Computed values

When P4/nmm SnO(001) on I4/mmm Sr2ZnN2(001) is calculated with r²SCAN+rVV10 with HSE06 band edges, the valence band step from Sr$_2$ZnN$_2$ to SnO is -0.0609 eV and the conduction band step from Sr$_2$ZnN$_2$ to SnO is -1.44 eV.

When C2/c Lu2SiO5(20-1) on Pnma ThSe2(101) is calculated with r²SCAN+rVV10 with HSE06 band edges, the valence band step from ThSe$_2$ to Lu$_2$SiO$_5$ is -2.01 eV and the conduction band step from ThSe$_2$ to Lu$_2$SiO$_5$ is 3.45 eV.